Au1 Sn1 Zn1 Zr1 (#47)
functional: LDA+SOC
remark: doubtful: it includes the strain energy of another functional's geometry
formation energy from the elements: -0.45 eV atom⁻¹

CuSnTe2 (R-3m)
functional: mBEEF
remark: doubtful: it includes the strain energy of another functional's geometry
formation energy from the elements: -0.10 eV atom⁻¹

Cs1 I3 Tl2 (#164)
functional: PET-OMAD-S (machine-learned potential)
formation energy from the elements: -1.02 eV atom⁻¹

Ag1 F8 Sc2 (#12)
functional: HSE06 hybrid DFT
formation energy from the elements: -3.19 eV atom⁻¹

Co1 Te4 Zn3 (#111)
functional: r2SCAN meta-GGA
formation energy from the elements: -0.42 eV atom⁻¹

Be1 Mg1 Se2 (#115)
functional: DFT (PBEsol)
formation energy from the elements: -0.94 eV atom⁻¹

Au1 Cl1 I2 Li4 (#10)
functional: PBEsol+D3
formation energy from the elements: -1.26 eV atom⁻¹

Nowotny–Juza LiCdP
functional: r²SCAN+D3(BJ)
formation energy from the elements: -0.58 eV atom⁻¹

Hf1 In1 Ti2 (#47)
functional: r2SCAN meta-GGA
formation energy from the elements: -0.12 eV atom⁻¹

Hg1 S2 Sn1 (#160)
functional: DFT (PBEsol)
formation energy from the elements: -0.24 eV atom⁻¹

Sc2SiGeTe6 (R3)
functional: rev-vdW-DF2
remark: doubtful: it includes the strain energy of another functional's geometry
formation energy from the elements: -0.66 eV atom⁻¹

ordered Mg0.2Cd0.2Zn0.6Se (#44)
functional: MACE-MPA-0 (machine-learned potential)
formation energy from the elements: -0.80 eV atom⁻¹